DFT results

With HSE12, we obtain for the (110) surface of Cu2HgGeSe2Te2 [Fmm2] (6.0 Å film) (remark: doubtful: it includes the strain energy of another functional's geometry) a surface energy per unit area of 0.4 J/m^2. Calculations on the (001) surface of UPb2TeO8 [P21/c] (11.9 Å film) with r²SCAN+rVV10 yield an IP of 6.1 eV. Calculations on Ru substituting for Ag in Ag [Fm-3m] (1 in 27) with MACE-MPA-0 (machine-learned potential) yield a substitution energy E_sub of 2.0 eV. Calculations on Zr2Si2TeS [P4mm] with PBEsol yield a Voigt–Reuss–Hill shear modulus of 71.18 GPa, a Young's modulus E in the Hill approximation of 171.0 GPa, an elastic stiffness constant C11 of 231.4 GPa, an elastic stiffness constant C12 of 56.14 GPa, an elastic stiffness constant C13 of 56.30 GPa and an elastic stiffness constant C33 of 110.0 GPa. Calculations on a (11-20)-oriented rhombohedral PtPdNi2 surface [R-3m, no. 166] (4.0 Å thick layer) with PBEsol yield a surface energy per unit area of 2.2 J/m^2. With r2SCAN, we obtain for a (001)-oriented monoclinic Zr2Nb2C3 surface [C2/m, no. 12] (16.0 Å thick layer) an average nearest-neighbour interatomic distance of 2.179 Å, a film thickness t from the outermost nuclear positions of 14.33 Å and a min. internuclear distance of 2.028 Å. With HSE06, we obtain for Ti substituting for Ga in Ga2Se2Te [I41md] (1 in 16) (remark: doubtful) a calculated widest band gap in the vicinity of the Fermi level of 1.986 eV. Calculations on Al substituting for As in Ti2CAs [P63/mmc] (12.5% Al) with PBEsol+DMFT yield a maximum long-time d-shell magnetic moment in the paramagnetic phase of 0.088 μB and a highest instantaneous on-site magnetic moment of the d electrons of 1.568 μB.